Crystal	Space group	System	Method	Theoretical electronic band gap [eV]
tetragonal HgZnSn2Bi4 intermetallic	No. 82	-	HSE06 hybrid DFT	0.00
Li3CuCl4	I-42m	-	r2SCAN meta-GGA	3.18
SnGe3O4	P1	+0.75% biaxial strain in the (001) plane	DD-r2SCANH	2.99
stannite-type Cu2HgSiTe4	-	-	r2SCAN meta-GGA	0.29
rhombohedral magnesium cadmium zinc sulfide MgCdZnS3	No. 160	under uniaxial strain of -2% in the [11-20] direction	HSE12s	2.91
Hf3ZrN4	Pmm2	-	HSE06 hybrid DFT	0.00
Zr2S3Se	C2/m	-	rVV10	0.57
cubic RuCuGaAl intermetallic	No. 216	-	optB88-vdW	0.00
SnPtS3Te	Pm	-	RS-DDH	1.05
hexagonal Au2Pd3In intermetallic	No. 187	-	HSE06 hybrid DFT	0.00
tetragonal LaAuGa3 intermetallic	No. 107	keeping the LaNiGa3 lattice	HSE06 hybrid DFT	0.00
orthorhombic Sc2Ni2Pb intermetallic	No. 71	-	vdW-DF2	0.00